Calculated properties

orthorhombic Ti$_2$NbP [Cmcm, orthorhombic]; rev-vdW-DF2; volume 15.5 Å³ per atom
monoclinic ZrSnSSe$_3$ [Pm, monoclinic]; DFT-LDA; calculated smallest direct gap 0.872 eV
monoclinic Pd$_3$Ag$_2$Sn [P2/m, monoclinic], substitutional zinc on the palladium site (next to 6 Ag, 4 Pd and 2 Sn), substitution level 1/12; r2SCAN meta-GGA; lattice constant a 4.757 Å; lattice constant b 5.911 Å; lattice constant c 7.115 Å; mean distance from the doped site to its 12 nearest neighbours 2.851 Å; change in volume per atom -0.113 %
tetragonal MgPd$_{14}$Sb [P4/mmm, tetragonal], substitutional platinum on the palladium site (site 1 of 5), substitution level 1/28; r2SCAN meta-GGA; substitution energy -0.10 eV
hexagonal CoFe [P$\bar{6}$m2, hexagonal], neutral iron vacancy, simulation box of 36 atoms; GGA-PBEsol (remark: doubtful: it relaxed to a cell whose proportions differ from the given one's by over 8%); density of states within about 0.4 eV of the Fermi level 1.558 states/eV per atom; spin polarisation near the Fermi level 15.57 %; net spin moment of the cell 16.2 μB; largest spin moment on one atom 1.595 μB
TiNbGe [I4/mmm]; r2SCAN meta-GGA; density of states within about 0.2 eV of the Fermi level 0.523 states/eV per atom
tetragonal LaGa$_2$Al$_2$ [I4/mmm, tetragonal]; TM; density of states within about 0.4 eV of the Fermi level 0.438 states/eV per atom
tetragonal U$_2$O$_2$Te [I4/mmm, tetragonal]; GGA-PBEsol (remark: doubtful); density of states within about 0.2 eV of the Fermi level 1.729 states/eV per atom; spin polarisation near the Fermi level 94.96 %
tetragonal Nb$_2$Au$_3$ (1 1 0) surface [I4/mmm, tetragonal], 8.1 Å thin film; GGA-PBEsol; density of states within about 0.2 eV of the Fermi level 0.895 states/eV per atom
Sr16Cu15Pd [P-6m2]; GGA-PBEsol; density of states within about 0.4 eV of the Fermi level 0.581 states/eV per atom
tetragonal CaScSe$_2$ (1 0 0) surface [P4/nmm, tetragonal], 7.9 Å thin film; GGA-PBEsol; calculated band gap 0.00 eV
triclinic CuV$_2$O$_6$ (1 1 0) surface [P$\bar{1}$, triclinic], 9.6 Å thin film; HSE06 hybrid DFT; electron affinity 6.13 eV
monoclinic FePt$_2$Au$_3$ [Cm, monoclinic]; SCAN+rVV10; density of states within about 0.4 eV of the Fermi level 0.619 states/eV per atom; spin polarisation near the Fermi level -41.47 %; largest spin moment on one atom 3.386 μB
rhombohedral KRhSe$_2$ (11$\bar{2}$0) surface [R3m, rhombohedral], 5.7 Å thin film; mBEEF; ionization potential 3.79 eV
CaSn$_2$Te$_3$, thin film exposing the (001) face, ~13 Å thick ({110} of the parent cubic lattice), outermost Te replaced by S; HISS; calculated smallest direct gap 1.218 eV
Ti2Ta2Nb2C3 [C2/m], (001) surface, 7.2 Å film; PET-MAD-S 1.6 (machine-learned potential); surface energy 2.49 J/m²